Simulation summary

[r²SCAN+rVV10] cesium hexachlororhenate (#225): cesium 5p occupation number per atom = 6.0, cesium 5p band centre (filled states only, valence band top at zero) = -6.96 eV, rhenium 5d occupation number per atom = 4.9, rhenium 5d band centre (filled states only, valence band top at zero) = -3.00 eV, chlorine 3p occupation number per atom = 5.5, chlorine 3p band centre (filled states only, valence band top at zero) = -2.72 eV
[DFT (r2SCAN)] InIrSr4 (#15): partial DOS of Sr 4d states at EF per eV and Sr atom = 0.32, partial DOS of Ir 5d states at EF per eV and Ir atom = 0.16, partial DOS of In 5s states at EF per eV and In atom = 0.016, partial DOS of In 5p states at EF per eV and In atom = 0.53
[DFT (r2SCAN)] Y4SiCBi (#63): heat of formation = -0.73 eV per atom
[DFT (r2SCAN)] Rh2YSb2 (#129): partial DOS of Y 4d states at EF per eV and Y atom = 0.58, partial DOS of Rh 4d states at EF per eV and Rh atom = 0.52, partial DOS of Sb 5s states at EF per eV and Sb atom = 0.050, partial DOS of Sb 5p states at EF per eV and Sb atom = 0.28
[DFT (r2SCAN)] CoTiLiGe (#216): energy separation ΔE to the next valence band = 0.00 eV
[r²SCAN+rVV10] SnSbAs2 (#8): bare Drude plasma energy = 7.41 eV, lowest unscreened intraband plasma energy over electric-field directions = 2.77 eV, lowest plasmon energy = 16.54 eV, plasmonic quality factor −ε1/ε2 at 633 nm = 0.27, solar energy absorption of an opaque layer = 27 %, daylight transmission at 10 nm thickness = 12 %
[DFT (r2SCAN)] Sr5(O2)(PO4)3 (P63/m): principal EFG component Vzz at the P site = 0.33 ×10²¹ V/m², ηQ(P) = 0.31
[DFT (r2SCAN)] WPt5 (Cmmm): L* value = 86, a* value = -1, b* = 1, CIELAB chroma = 2